DFT results

crystal  symmetry  system  method  remark  result
IrPdZnSn  I-4m2  (100) surface plane, 10.3 Å film  HSE06  doubtful: it includes the strain energy of another functional's geometry  specific surface energy 1.2 J/m^2
Y2Fe3Al  R-3m  -  PBEsol  -  unit-cell edge length a 5.129 Å; c-axis lattice parameter 12.62 Å
MgZr2Ti  P4/mmm  -  PBEsol  without LO-TO splitting  highest phonon wavenumber at q = 0 (without LO–TO splitting) 253 1/cm
GaAl5P4As2  P3m1  neutral Al_As (next to 4 Al), 36-atom cell, from the pure elements  r2SCAN  -  E_f 4.2 eV
In2Ga3P3S3  Pm  neutral P vacancy (next to 4 Ga), 33-atom cell  HSE06  doubtful: the k-mesh, or the interpolation on it, may be too coarse  calculated largest Eg near the Fermi energy 1.137 eV; total spin moment ms of the cell 0.000 μ_B; highest spin magnetic moment among all atomic sites 0.000 μ_B
ordered Sr0.5Ca1.5Ge  Pmc21  -  r2SCAN  -  heat of formation -0.7 eV/atom
CaNi2Ga  P63/mmc  (11-20) surface plane, 10.2 Å film  PBEsol  doubtful  N(E) within ~0.2 eV of EF 0.761 states/eV per atom
zinc orthosilicate  I-42m  -  BEEF-vdW  without LO-TO splitting  highest phonon wavenumber at q = 0 (without LO–TO splitting) 865 1/cm
RuPt12Pd3  P4/mmm  Au_Pt (site 4 of 5), 1 in 24  r2SCAN  -  energy of substitution 0.5 eV
Ir2Si  Fm-3m  -  r2SCAN  -  heat of formation -0.5 eV/atom
Al4PAsSb2  P3m1  (11-20) surface plane, 8.3 Å film  optB88-vdW  doubtful: it includes the strain energy of another functional's geometry  specific surface energy 0.6 J/m^2
ErPdAsP  P4/nmm  (100) surface plane, 5.8 Å film  PBEsol  -  E_vac − EF 4.2 eV
Sc3ZnO  P63/m  -  LDA  -  N(E) within ~0.4 eV of EF 0.855 states/eV per atom
Y2Cu2O5  C2/m  (100) surface plane, 11.5 Å film  PBEsol  -  specific surface energy 0.7 J/m^2
MgScSe2  R3m  P_Se (site 1 of 2), 1 in 14  r2SCAN  -  N(E) within ~0.4 eV of EF 0.501 states/eV per atom
SrCa2Zn2Si2  R-3m  -  PBEsol  -  N(E) within ~0.4 eV of EF 0.474 states/eV per atom